crystal	space group	case	theory	remark	result
a-In–Ga–Zn–O with cation ratio In:Ga:Zn = 1:3:2	-	Zn atom (neighbours O at 1.86 and 1.89 Å; nearest metal Ga at 2.79 Å; 1.39 Å from the defect) at an O vacancy holding one H (charge 0; as H on metal; the missing O was bonded to 2 Ga and 1 Zn; nearest metals Zn at 1.4 Å, Ga at 1.9 Å, Ga at 2.3 Å, Zn at 3.1 Å and Zn at 3.7 Å)	LAK on r²SCAN geometries	not checked against measurements; a learned potential made the glass; the isotropic part lacks core polarization; this form is never the stable one in HSE06	isotropic ⁶⁷Zn hyperfine coupling 171 MHz; principal ⁶⁷Zn hyperfine value (smallest in size) 157 MHz; principal ⁶⁷Zn hyperfine value (middle in size) 165 MHz; principal ⁶⁷Zn hyperfine value (largest in size) 191 MHz
reaction Ru(CO)₃* → Ru(CO)₂* + CO* on Ru/Si-terminated CsCl-type RuSi(110)	-	-	harmonic transition-state theory on rev-vdW-DF2	this method missed its lab check on barriers	log10 of the forward rate constant in s⁻¹ (200 °C) 5.8; log10 of the forward rate constant in s⁻¹ (300 °C) 7.0; log10 of the forward rate constant in s⁻¹ (400 °C) 7.9; log10 of the backward rate constant in s⁻¹ (300 °C, per site at unit coverages) 5.2
baddeleyite-type hafnia	-	La dopant on a Hf site, charge +1, spin 1, about C1 symmetry, nucleus: O with 1 O at 2.10 Å and 4 Hf at 2.20 to 2.45 Å, 2.1 Å from the atom with the most spin	r²SCAN on HSE06 geometries	a lower, rearranged state exists; in a test radical the isotropic part was over 25% off the all-electron value	isotropic ¹⁷O hyperfine coupling a -46.0 MHz; axial ¹⁷O hyperfine coupling b (A∥ = a + 2b) -34.1 MHz
alpha-quartz SiO2	P3221	Hf on Si's site next to P on Si's site, charge +1	DFT (r2SCAN)	-	Bader charge of O (one atom 3.0 Å from the defect's centre) -1.62 e; Bader charge of O (one atom 3.1 Å from the defect's centre) -1.42 e; Bader charge of Si (one atom 3.4 Å from the defect's centre) 3.23 e; Bader charge of Si (one atom 3.6 Å from the defect's centre) 3.22 e; Bader charge of Si (one atom 3.8 Å from the defect's centre) 3.23 e; Bader charge of Si (one atom 4.1 Å from the defect's centre) 3.22 e
thermal atomic layer deposition of IrAl from Ir(CH₂CHCH₂)₃ followed by Al(CH₃)₃ on the mixed Al/Ir-terminated IrAl(110) surface	-	doses: 10 Pa for 2 s then 100 Pa for 10 s, with 5 s purges	a mean-field microkinetic model on optB88-vdW//rev-vdW-DF2 (worse than guessing on published processes)	this model missed its lab check; the model has no sink for the precursor's carbon, so any that stays limits growth; no growth of IrAl, with solid C favoured; that may be false, as this functional puts deposition too far uphill; not yet steady	net Al growth per cycle (300 °C) 0.016 atoms/nm²; net Ir growth per cycle (300 °C) 0.00 atoms/nm²
atomic hydrogen incorporated interstitially just below the Si-terminated (110) facet of Mo₃Si	-	H in its lowest-energy position at 2.15–4.3 Å depth, 1.5 atoms nm⁻²	r²SCAN+rVV10 on rescaled rev-vdW-DF2 geometries	the same calculation in rev-vdW-DF2 missed its lab check on pure metals	absorption energy (H taken from gaseous ½ H2, negative if exothermic) 0.93 eV; energy relative to H on the surface 1.02 eV
single Cu adatom at an A step (with a square microfacet) of Pt(111)	-	-	RPBE	the same calculation in r2SCAN+rVV10 missed its lab check on barriers	hopping barrier on the upper terrace 0.165 eV; hopping barrier along the step's foot 0.536 eV; barrier for descending the step by a hop, from its upper edge 0.225 eV; Ehrlich-Schwoebel barrier by a hop (descent saddle less terrace saddle) -0.015 eV; barrier for descending the step by exchange, from its upper edge 0.550 eV; Ehrlich-Schwoebel barrier by exchange (descent saddle less terrace saddle) 0.310 eV
elementary step cyclo[C(CHC)CCHCHCH]* → cyclo[C(CHC)CCCHCH]* + H* on the Ru(0001) surface	-	-	harmonic transition-state theory on optB88-vdW//rev-vdW-DF2	the same calculation in rev-vdW-DF2 missed its lab check on barriers	log10 of the forward rate constant in s⁻¹ (200 °C) 6.3; log10 of the forward rate constant in s⁻¹ (300 °C) 7.4; log10 of the forward rate constant in s⁻¹ (400 °C) 8.2; log10 of the backward rate constant in s⁻¹ (300 °C, per site at unit coverages) 7.9
Si adatom on TiSi₂(111) (C54 structure, Si termination)	-	ideal cut, with a the shortest axis and c the longest	DFT-PBEsol	not checked against measurements; another, rearranged cut of this plane is lower	effective formation energy (against the bulk, stoichiometric crystal at 300 °C) 0.38 eV
amorphous Ga₂O₃	-	O atom (bonded to 3 Ga at 1.85 to 2.25 Å), pristine, quenched model 1	LAK on r²SCAN geometries	such values missed their lab check; a learned potential made the glass	quadrupole coupling C_Q of ¹⁷O 4.66 MHz
disilicon dinitride oxide	Cmc2₁, No. 36	complex formed by a F dopant on an O site and H in an interstitial position, charge -2, C1 symmetry, atom: the defect's F, with 1 Si as neighbours	DFT (r2SCAN)	the structure may be metastable in r2SCAN	single-atom (Einstein) wavenumber (stiffest axis, with all other atoms held) 476 cm-1; single-atom (Einstein) wavenumber (middle axis, with all other atoms held) 297 cm-1; single-atom (Einstein) wavenumber (softest axis, with all other atoms held) 231 cm-1
wz-ZnO	-	(0001) film, εxx = εyy = 0%	r²SCAN+rVV10	not checked against measurements	longitudinal sound speed along c at open circuit 6.50 km/s
polar orthorhombic (Pca21) Hf0.5Zr0.5O2 with Zn on 3.12% of the cation sites and compensating vacancies on 1.56% of the O sites	-	(111) film at 0% biaxial strain, one quasi-random Zr16Hf15ZnO63 cell	r²SCAN+rVV10	-	density 8.054 g/cm³; effective polar phonon frequency 304 cm-1
adsorbed Ru cluster of size n = 6 on an isolated MoS₂ monolayer with a 1/16 fraction of S vacancies in its top S plane	-	adsorption only, no surface reaction	rev-vdW-DF2	the same calculation in r2SCAN+rVV10 missed its lab check; the flat form isn't level	energy of the heaped or upright form less the flat-lying form -1.29 eV
gas-phase reaction Ru(acac)3 + NH3 → Ru(NH2)(acac)2 + Hacac	-	acac: acetylacetonato	PBE0-D3(BJ)	-	magnitude of the transition state's imaginary frequency 748 cm-1; N-H distance in the transition state (breaking bond) 1.539 Å; Ru-O distance in the transition state (breaking bond) 2.166 Å; O-H distance in the transition state (forming bond) 1.089 Å; Ru-N distance in the transition state (forming bond) 1.982 Å
interstitial Ti inside the layer in free-standing monolayer 2H-MoTe2	-	-	dielectric-dependent range-separated hybrid r²SCAN	-	most stable charge with Fermi level in mid gap 0.00 e; highest stable charge 1 e; lowest stable charge -1 e
gaseous dibromosilane (SiH2Br2)	-	Si atom (bonded to 2 H and 2 Br), free molecule	r²SCAN on r²SCAN+rVV10 geometries	-	Bader charge of Si (ground state) 2.62 e; Bader charge of Si (with the core hole, counting its charge) 1.55 e
Cu₂O(100) model of the Cu native oxide, with 5.6 bridging OH sites per nm²	-	MoCl5 adsorbed on a full inhibitor layer of (dimethylamino)trimethylsilane (bound by SiMe3(NMe2) + H* → SiC3H9* + C2H7N; 2.8 per nm²), cell footprint 1.43 nm²	r²SCAN+rVV10	its electronic state is in doubt; the adsorbed precursor is ionized, so this holds only at about one per cell	shortest distance from the molecule's Cl to an inhibitor's H 2.79 Å; height of the precursor's Mo above the undisturbed layer's top heavy atom 3.2 Å; net Bader charge of the adsorbed molecule -0.56 e
a-InGaZnO₄ obtained at a quenching rate of 3 K ps⁻¹	-	O atom (neighbours Ga at 1.83 Å (which has 4 O), Zn at 1.89 Å (4 O), Ga at 2.00 Å (4 O), In at 2.65 Å (6 O); 2.06 Å from the defect) at an O vacancy (charge +2; the missing O was bonded to 2 Ga and 1 Zn; nearest metals Ga at 1.9 Å, Zn at 1.9 Å, Ga at 2.0 Å, Zn at 3.2 Å and Zn at 3.3 Å)	r²SCAN with half a core hole	such values missed their lab check; a learned potential made the glass	shift of the onset of the O K-edge absorption (relative to the same atom without the defect) 0.69 eV; shift of the centroid of the O K-edge absorption (relative to the same atom without the defect) 0.15 eV
product complex of the gas-phase ligand exchange Ta((CH3)3CN)(N(CH3)2)3 + AlH3 → TaH((CH3)3CN)(N(CH3)2)2 + AlH2(N(CH3)2)	-	singlet spin state	r²SCAN-D4//ωB97X-D3(BJ)	not checked against measurements	enthalpy at 298 K relative to the separated reactants -181.7 kJ/mol
the reaction CCHCHCCCH2CC* → CCHCHCCCHCC* + H* on Ir(211)	-	-	optB88-vdW//rev-vdW-DF2	the same calculation in rev-vdW-DF2 missed its lab check	activation barrier from the adsorbed reactant 1.14 eV
cleavage of adsorbed N₂H₄ into 2 surface-bound NH₂ fragments on the (111) surface of rhodium already carrying 1.9 acetylacetonate groups per square nanometer	-	1.57 nm² cell, acac: acetylacetonate	r²SCAN+rVV10//rev-vdW-DF2	the same calculation in rev-vdW-DF2 missed its lab check on clean surfaces' barriers; any barrier to entering the layer is left out; the slab's lower magnetic state isn't used	energy of the transition state relative to the gas-phase reactant -1.47 eV
amorphous In-Zn oxide (In:Zn = 1:1)	-	Zn atom (bonded to 4 O; 3.79 Å from the defect) at an O vacancy holding two H (charge 0; as two H on metals; the missing O was bonded to 4 In; nearest metals In at 2.1 Å, In at 2.2 Å, In at 2.2 Å, In at 2.3 Å and Zn at 3.5 Å)	DFT (r2SCAN)	not checked against measurements; a learned potential made the glass; with the core hole its sign may differ	initial-state Zn 1s binding-energy shift (relative to its element's mean in the defect-free film) -0.10 eV; initial-state Zn 1s binding-energy shift (relative to the same atom without the defect) -0.32 eV
substitutional F on the O site in amorphous Ga-Zn-O (Ga:Zn = 2:1)	-	site: O, original bond lengths: O–Ga 1.85 and 1.92 Å, O–Zn 2.20 and 2.24 Å	DFT (r2SCAN)	a learned potential made the glass; not checked against measurements; one site in one model; may include the glass's own relaxation; includes a lasting rearrangement of the glass	transition level below conduction band (+1/-1) -0.88 eV